Computed values

At the DFT (PBEsol) level, Sn6PbSi3 (R3m) (remark: without LO-TO splitting) shows a top optical phonon of 321 cm-1.
At the SevenNet-l3i5 (machine-learned potential) level, BaIrSiO$_6$ (P312, trigonal) (+2% strain along the [11$\bar{2}$0] axis, no transverse cell relaxation) (remark: without LO-TO splitting) shows a top optical phonon of 689 cm-1.
At the rev-vdW-DF2 level, Ba$_2$P (Fm$\bar{3}$m, cubic) (remark: without LO-TO splitting) shows a top optical phonon of 186 cm-1.
At the PET-OMat-S (machine-learned potential) level, hexagonal cesium magnesium chloride (P6$_3$/mmc, hexagonal) (remark: without LO-TO splitting) shows a top optical phonon of 362 cm-1.